First-principles data

* dissociation of adsorbed COH into adsorbed CO and H on the Co/Si-terminated CoSi(100) surface: rev-vdW-DF2 (remark: the saddle has no imaginary mode on a rigid slab; the saddle is mainly another motion than the bond's breaking) d(O–H) at the transition state for the bond being cleaved 1.07 Å, net Bader charge of the adsorbate at the transition state -0.19 e, ZPVE correction to the forward barrier height -0.11 eV
* Ta(CH$_3$)(NH$_2$)Cl$_2$(ads) → Ta(CH$_3$)(NH)Cl$_2$(ads) + H(ads) on ε-TaN(10$\bar{1}$1) (N termination): r2SCAN+rVV10//rev-vdW-DF2 (remark: the same calculation in rev-vdW-DF2 missed its lab check) forward activation barrier from the adsorbed reactant 1.06 eV